Computed values

VOSe [Cmmm] | PBE | formation energy: -1.47 eV atom⁻¹
HfTa2W2C5 [Imm2] | PET-OMat-S (machine-learned potential) | formation energy: -0.37 eV atom⁻¹
Au₂In [P6₃/mmc] | SevenNet-l3i5 (machine-learned potential) (remark: without LO-TO splitting) | maximum zone-center phonon frequency (no LO-TO splitting): 135 cm⁻¹
ordered ScGa₀.₅Al₀.₅S₃ [Cm] | SevenNet-l3i5+D3(BJ) (machine-learned potential) | Hill shear modulus: 28.83 GPa | Young's modulus (Voigt–Reuss–Hill average): 75.69 GPa | Poisson's ratio (Hill): 0.313 | isotropic aggregate VP: 5.763 km/s | shear sound speed (polycrystalline): 3.008 km/s | Debye temperature derived from elastic moduli: 370.7 K
W₂MoC₂Si [Amm2], +4.5% shear, axes [001] and [010] | PBE | calculated electronic band gap: 0.00 eV
willemite-II silicon nitride | r²SCAN (remark: doubtful: it includes the strain energy of another functional's geometry) | total-energy difference E − E_P63/m: 97.61 meV per atom
NaAgCl₂ [R3̄m] | PBE | second-order elastic constant C33: 41.35 GPa | second-order elastic constant C44: 5.84 GPa | Poisson's ratio (Hill): 0.393 | isotropic aggregate VP: 3.318 km/s | shear sound speed (polycrystalline): 1.392 km/s | Debye temperature derived from elastic moduli: 165.8 K
pyrite-type CdSe₂ [Pa3̄] | PBEsol | compression modulus: 58 GPa